Simulation summary

ScAgP2Se6 (space group P-31c), two-dimensional crystal, 2 layers
functional: rVV10
E_vac − E_VBM: 5.77 eV

ZrS2Br2 (space group P-1), sheet, 2 layers
functional: r²SCAN+D3(BJ)
E_vac − E_VBM: 6.34 eV